When silicon in No. 227 (under uniaxial strain perpendicular to (110), in-plane lattice parameters fixed) is calculated with r²SCAN (remark: on a k-mesh that may miss the band edges), the calculated band-gap energy at 33% tensile elongation is 0.00 eV.